Simulation summary

Task: estimate the HISS result for NiAu2In(100) surface [I4/mmm] (6.1 Å film).
Answer: WF 4.77 eV

Task: estimate the r²SCAN result for Nb3Ag2(110) surface [I4/mmm] (9.5 Å film).
Answer: WF 4.45 eV